Q: What does r2SCAN give for ScYGeSiO7 in No. 1 (remark: doubtful: it includes the strain energy of another functional's geometry)?
A: The energy of mixing from Y2GeSiO7 and Sc2GeSiO7 in the Cm structure is -3.938 meV/atom.